{"formula": "tetragonal Ti₇Cr", "sg": "I4/mmm, #139", "xc": "HSE12s", "theoretical electronic band gap [eV]": 0.0}
{"formula": "trigonal TeS₂", "sg": "P-3m1, #164", "xc": "r2SCAN+D3(BJ)", "theoretical lowest direct band-gap energy E_dir [eV]": 0.566}